Simulation summary

Ag-Al compound Ag4Al7 in C2/m, no. 12 / r2SCAN / modulus of rigidity (G) 42 GPa / modulus of elasticity 111 GPa
calcium nickel oxide (CaNi4O8) in R-3m, no. 166 / r2SCAN+U, for its lowest face / surface energy γ 0.88 J/m2
chalcopyrite CuAlSe2 / r2SCAN with spin-orbit coupling / spin-orbit split-off energy Δ_SO (r2SCAN) 0.096 eV / r2SCAN spin splitting at the valence band maximum 5 meV / coefficient of the k-linear term in the valence-band-edge spin splitting calculated with r2SCAN 0.14 eV Å / relative weight of the Rashba component in the r2SCAN valence-band-edge spin texture 0.00 % / single-axis spin fraction at the valence band edge in r²SCAN 50 %
SrGa2As2 in P2/m / r2SCAN / V/N 24 Å³ per atom
Ni-Sn compound Ni2Sn in P63/mmc, no. 194, N in an interstitial position (N(i)) / r2SCAN / ΔV_rel(N_i) 16.6 Å^3 / M_tot(host cell + one N atom) − M_tot(host cell) 0.00 Bohr magnetons
Mn-Fe compound MnFe8 in I4/mmm, no. 139, (107) surface / r2SCAN / γ_surf 2.5 J/m2
rock-salt CaS in Fm-3m, no. 225, (100) surface / r2SCAN / ionization energy 5.1 eV
sodium chloride (NaCl) in F-43m, no. 216 / TDDFT on the F centre (PBE0, in an embedded cluster) / mean F-band absorption energy E_abs from time-dependent DFT 2.69 eV / lowest F-center absorption energy (TDDFT) 2.69 eV / F-centre absorption band splitting by time-dependent density functional theory 0.00 eV
galena (PbS) in Fm-3m, no. 225 / RPA on RPBE's orbitals, for r2SCAN+rVV10's lowest face / RPA surface energy 0.41 J/m2
zinc tin bismuth antimonide (ZnSnBiSb) in R3m, no. 160 / r2SCAN+rVV10 / modulus of rigidity (G) 18 GPa / modulus of elasticity 48 GPa
lutetium zirconium nitride (Lu3Zr4N8) in C2/m, no. 12 / r2SCAN / D_calc 8.41 g/cm3 / ΔE vs. competing phases 87 meV per atom / cohesive energy per atom 6.80 eV atom⁻¹ / density of states at the Fermi level 0.11 per eV per atom
yttrium titanium nitride (Y2TiN3) in Immm, no. 71 / PBEsol / D_calc 5.95 g/cm3 / ΔE vs. competing phases 137 meV per atom / density of states at the Fermi level 0.25 per eV per atom
Ti-Nb-Sn compound Ti3Nb3Sn2 in R32, no. 155 / r2SCAN / D_calc 7.49 g/cm3 / ΔE vs. competing phases 44 meV per atom / cohesive energy per atom 5.26 eV atom⁻¹ / density of states at the Fermi level 1.26 per eV per atom
Sc-Ni-Ru compound Sc4Ni3Ru in Im-3m, no. 229 / r2SCAN (remark: the magnetic order is undecided) / largest atomic magnetic moment 0.10 Bohr magnetons / magnetisation μ_0M 0.00 T / magnitude of the spin polarisation of the Fermi-level density of states 0.00 % / E(lowest non-FM order) − E(FM) 0.0 meV per magnetic atom
Mg7Si8O22(O2) in C2/m, no. 12 / r2SCAN / V/N 12 Å³ per atom
beta-ZnP2, carriers: electrons / HSE06 / minimum same-k energy spacing from the lowest conduction band to the next near the conduction band minimum in HSE06 0.16 eV / minimum direct CB1–CB2 splitting near the CBM (HSE06, up to 5 eV) 0.16 eV